Calculated properties

With DFT-r2SCAN, we obtain for an ordered alloy formed by replacing 1 out of every 16 Ge atoms with Be in Ge [#227] (F-43m Ge15Be cell, zero net charge, (111)[11-2] shear deformation with all other strains free to relax) (remark: on a k-mesh that may miss the band edges) a computed energy gap between the highest occupied and lowest unoccupied states at 17.5% shear strain (vanishing if the guest species supplies carriers) of 0.00 eV, a computed energy gap between the highest occupied and lowest unoccupied states at 21% shear strain (vanishing if the guest species supplies carriers) of 0.00 eV, a computed energy gap between the highest occupied and lowest unoccupied states at 24.5% shear strain (vanishing if the guest species supplies carriers) of 0.00 eV, a computed energy gap between the highest occupied and lowest unoccupied states at 28% shear strain (vanishing if the guest species supplies carriers) of 0.00 eV, a computed energy gap between the highest occupied and lowest unoccupied states at 31.5% shear strain (vanishing if the guest species supplies carriers) of 0.00 eV and a computed energy gap between the highest occupied and lowest unoccupied states at 35% shear strain (vanishing if the guest species supplies carriers) of 0.00 eV.
With DFT-r2SCAN, we obtain for hexagonal CSi [#186] (wurtzite, (0001)[2-1-10] shear, all other stress components relaxed) (remark: on a k-mesh that may miss the band edges) a computed band gap at 17.5% shear strain of 1.99 eV, a computed band gap at 21% shear strain of 1.65 eV, a computed band gap at 24.5% shear strain of 1.35 eV, a computed band gap at 28% shear strain of 0.93 eV, a computed band gap at 31.5% shear strain of 0.45 eV and a computed band gap at 35% shear strain of 0.00 eV.